Computed values

Crystal	Symmetry	Case	Method	Remark	Result
bixbyite In2O3	Ia-3	Ga on In's site next to W on In's site, in its lowest form at each charge	DD-r2SCAN	not checked against measurements	ΔV_rel (q = +3, EF = EV) -7.3 Å3; relaxation volume of the defect with charge +3, electron chemical potential at the CBM 9.8 Å3; min. slope of formation energy vs. (001) biaxial tensile strain across orientational variants of the defect, q = +3, EF = VBM 70 meV/%; max. slope of formation energy vs. (001) biaxial tensile strain across orientational variants of the defect, q = +3, EF = VBM 93 meV/%; dE_f/dε for uniaxial stress ∥ [110] (ε > 0 in tension, q = +3, EF = E_VBM, min. over orientations) 17 meV/%; maximum strain derivative of the defect formation energy over orientations, uniaxial tension along [110], charge state +3, Fermi level at the VBM 36 meV/%
zinc-blende gallium(III) arsenide	F-43m	Be-on-Ga substitution (Be_Ga), lowest-energy configuration for each charge state	r²SCAN	-	ΔV_rel (q = -1, EF = EV) -12.8 Å3; relaxation volume of the defect with charge -1, electron chemical potential at the CBM -30.5 Å3; rate of change of the formation energy with equibiaxial tensile strain in (001), charge -1, Fermi level at the top of the valence band 66 meV/%; slope of defect formation energy vs. tensile strain, uniaxial stress along [110], charge -1, Fermi level at the valence band edge 33 meV/%
zinc-blende ZnS	F-43m	interstitial B, in the lowest form on its migration path	DD-r2SCAN	a rival form or path lies close; not checked against measurements	ΔV_rel (q = +3, EF = EV) 39.4 Å3; relaxation volume of the defect with charge +3, electron chemical potential at the CBM 69.0 Å3
rock-salt titanium monocarbide	Fm-3m	Be-on-Ti substitution (Be_Ti)	r²SCAN	not checked against measurements	trace of the relaxation volume tensor -1.2 Å3; slope of the defect formation energy versus biaxial strain in the (001) plane (tensile positive) 29 meV/%; ∂E_form/∂ε for [100] uniaxial loading with free lateral relaxation, tensile strain positive 12 meV/%